DFT results

At the HSE level, Re substituting for Sr in Sr2CuO3 in Immm (1 in 10) (remark: doubtful: the reference from which the result counts may be unsound) shows a substitution energy E_sub of 2.29 eV.
At the LDA level, Se_Te (site 2 of 4) in ordered CdS0.2Te0.8 in No. 8 (on 1 of 12 sublattice sites) (remark: doubtful: it includes the strain energy of another functional's geometry) shows a substitution energy E_sub of -0.37 eV.
According to r2SCAN+rVV10, Cl_S (site 5 of 5) in Mg2Cd2ZnS5 in No. 44 (on 1 of 15 sublattice sites) (remark: doubtful: it includes the strain energy of another functional's geometry) has a substitution energy E_sub of 1.34 eV.
At the PET-OMat-S (machine-learned potential) level, Sn_As in UCu2As2 in No. 164 (on 1 of 18 sublattice sites) shows a substitution energy E_sub of 1.71 eV.
According to r²SCAN, Al substituting for Mn in MnBiAsO5 in P-1 (1 in 4) has a substitution energy E_sub of -0.90 eV.
According to GGA-PBEsol, Ga_Si in IrNiSi in No. 216 (on 1 of 8 sublattice sites) has a substitution energy E_sub of 1.73 eV.
According to r2SCAN+rVV10+SOC, Te_P in Sr2Pd4PSb3 in No. 115 (on 1 of 4 sublattice sites) (remark: doubtful: it includes the strain energy of another functional's geometry) has a substitution energy E_sub of -0.38 eV.
According to GGA-PBEsol, Ge_In in Y4InS2 in No. 11 (on 1 of 4 sublattice sites) has a substitution energy E_sub of -0.65 eV.
At the HSE level, Li_Ga in SrMgZnGa2 in No. 119 (on 1 of 10 sublattice sites) shows a substitution energy E_sub of 1.01 eV.
According to r²SCAN, Pt substituting for Pd in V6PdSb in Pm-3 (1 in 4) (remark: doubtful: it includes the strain energy of another functional's geometry) has a substitution energy E_sub of -1.36 eV.
At the r2SCAN+rVV10 level, Mn_Sc in rock-salt ScS (on 1 of 16 sublattice sites) shows a substitution energy E_sub of 2.17 eV.
At the GGA-PBEsol level, P_Se (site 3 of 5) in Ti3Se5 in No. 2 (on 1 of 20 sublattice sites) shows a substitution energy E_sub of 0.89 eV.
At the r2SCAN+D3(BJ) level, Sc_Hf in HfSn3S7Te in No. 156 (on 1 of 4 sublattice sites) shows a substitution energy E_sub of 0.35 eV.
According to N12, Al substituting for Zn (site 2 of 3) in Mg3Cd2Zn3Se8 in Pm (1 in 6) (remark: doubtful: it includes the strain energy of another functional's geometry) has a substitution energy E_sub of 1.11 eV.
According to GGA-PBEsol, In substituting for Ga (10-fold site) in YRuGa3 in Pm-3m (1 in 18) has a substitution energy E_sub of 0.67 eV.
At the N12 level, Ir_Rh in HfRhNi2 in No. 123 (on 1 of 8 sublattice sites) (remark: doubtful: it includes the strain energy of another functional's geometry) shows a substitution energy E_sub of -0.05 eV.
According to r2SCAN+D3(BJ), I_Se (site 2 of 5) in ordered SnS0.75Se1.25 in No. 156 (on 1 of 15 sublattice sites) (remark: doubtful) has a substitution energy E_sub of 0.27 eV.
According to GGA-PBEsol, Ru substituting for Zn (site 3 of 3) in alpha-Zn3P2 in P42/nmc (1 in 24) has a substitution energy E_sub of 1.09 eV.
According to HSE, Sn_In in Na5InS4 in No. 11 (on 1 of 4 sublattice sites) (remark: doubtful: it includes the strain energy of another functional's geometry) has a substitution energy E_sub of 1.58 eV.
According to PET-OMat-S+D3(BJ) (machine-learned potential), P_Se (site 4 of 6) in ZrSn4S4Se6 in No. 156 (on 1 of 18 sublattice sites) has a substitution energy E_sub of 1.67 eV.
According to MACE-MPA-0 (machine-learned potential), P_N in Mn6CN2 in No. 162 (on 1 of 6 sublattice sites) has a substitution energy E_sub of 1.08 eV.
According to SevenNet-l3i5 (machine-learned potential), Al_Zn in ordered Mg0.625Zn0.375 in No. 193 (on 1 of 12 sublattice sites) has a substitution energy E_sub of 0.23 eV.
At the r²SCAN level, Cd_Ga in UGa3 in No. 221 (on 1 of 24 sublattice sites) (remark: doubtful: it includes the strain energy of another functional's geometry) shows a substitution energy E_sub of 0.79 eV.
At the HSE06+D3(BJ) level, I_Se (site 6 of 8) in TiVSn2Se8 in No. 1 (on 1 of 16 sublattice sites) (remark: doubtful: it includes the strain energy of another functional's geometry) shows a substitution energy E_sub of -1.13 eV.